DFT results

When orthorhombic Mn$_4$Ir$_2$Rh$_4$Pt$_2$AlGa$_3$ (Fmm2) is calculated with N12, the net magnetization is 1.1 μ_B/atom.